First-principles data

compound	space group	theory	result
KEr(SeO4)2	P-3	r2SCAN meta-GGA	shortest Se–O bond length 1.61 Å; shortest Er–O bond length 2.21 Å; shortest K–O bond length 3.09 Å
Ba2V(BO3)2	C2/m, #12	r²SCAN+U	effective mass m_n* for electrons 23° away from [101] 0.70 m_0; electron effective mass along b 1.6 m_0; effective mass m_n* for electrons 2° away from [10−1] 3.3 m_0
CoNiPd	I4mm, #107	r2SCAN meta-GGA	net magnetization 1.00 Bohr magnetons per atom
ordered Ba2Ge0.5Si0.5S4	Pmc2_1, #26	r²SCAN+rVV10	average electron effective mass 0.80 m_0
RhIrPdPt	R3m, #160	r2SCAN meta-GGA	Pt 5d electron count per atom (filled states) 8.9; band center ε_5d − E_F of occupied Pt states -3.57 eV
NaLuZn2F8	I422, #97	r2SCAN meta-GGA	electron effective mass in the ab plane 0.57 m_0; electron effective mass along the c axis 0.54 m_0
Sr2NF	R-3m, #166	r²SCAN shifted to the HSE06 gap	computed E_onset − E_g 0.13 eV; energy at which direct absorption first reaches 10 per micrometre 3.06 eV; direct contribution to the absorption coefficient at 589 nm 0.00 per μm; ideal solar cell efficiency for a 0.5 μm thick absorber with direct absorption only 7.9 %
Fe4Pd15Cu	P4/mmm, #123	r2SCAN meta-GGA	Fermi-level density of states 0.63 per eV per atom
Mg3Co2P2	Cmcm, #63	r2SCAN meta-GGA	bare intraband plasma frequency ħω_p 4.08 eV; minimum unscreened plasma energy over polarizations 1.86 eV; lowest bulk plasmon energy 18.17 eV; α_s (opaque sample) 47 %; visible light transmission (VLT) through a 10 nm film 37 %; hyperbolic bandwidth 0.55 eV
Ag2NiMn2S6	C2/m	r2SCAN meta-GGA	K_0 47 GPa
CrV2Te3Se	Cm	r2SCAN meta-GGA	elastic stiffness constant C11 101 GPa; elastic stiffness constant C12 38.0 GPa; elastic stiffness constant C13 27.2 GPa; elastic stiffness constant C22 107 GPa; elastic stiffness constant C23 47.0 GPa; elastic stiffness constant C33 118 GPa
Rb2BeHfSe4	Fddd, #70	r²SCAN+rVV10	electric field gradient V_zz at Se 11.9 ×10²¹ V/m²; η of the EFG at Se 0.31
Tl2UO2F4	C2/m, #12	r²SCAN+rVV10	U 5f electron count per atom (filled states) 2.6; DOS-weighted average of E − E_VBM over occupied U 5f states -1.99 eV; O 2p electron count per atom (filled states) 4.4; DOS-weighted average of E − E_VBM over occupied O 2p states -2.28 eV; F 2p electron count per atom (filled states) 5.5; DOS-weighted average of E − E_VBM over occupied F 2p states -2.99 eV
YPd2Zn9	I4_1/amd, #141	r2SCAN meta-GGA	imaginary dielectric function ε_2 (interband only) at 3 eV 16; imaginary dielectric function ε_2 (interband only) at 5 eV 4.9
ZrW14Mo	Cmmm, #65	r2SCAN meta-GGA	abs. cross section per particle volume (small sphere in water, 400–700 nm) 11 μm²/μm³; abs. cross section per particle volume (small sphere in water, 700–1350 nm) 4.3 μm²/μm³
YTiNbO6	P2_1/c, #14	r2SCAN meta-GGA	electric field gradient V_zz at Y -3.81 ×10²¹ V/m²; η of the EFG at Y 0.73; electric field gradient V_zz at Ti -3.12 ×10²¹ V/m²; η of the EFG at Ti 0.55; magnitude of C_Q(Ti) 18.6 MHz; highest zero-field quadrupole resonance frequency of the Ti nuclei 3.86 MHz